We ran r2SCAN meta-GGA on Rh$_3$Er$_2$Ge [No. 166] and found that its volume-normalized absorption cross section of a small nanosphere in water (400–700 nm) is 15 μm²/μm³ and its volume-normalized absorption cross section of a small nanosphere in water (700–1350 nm) is 3.6 μm²/μm³. We ran r2SCAN meta-GGA on AuV$_3$N [No. 221] and found that its volume-normalized absorption cross section of a small nanosphere in water (400–700 nm) is 13 μm²/μm³ and its volume-normalized absorption cross section of a small nanosphere in water (700–1350 nm) is 4.4 μm²/μm³.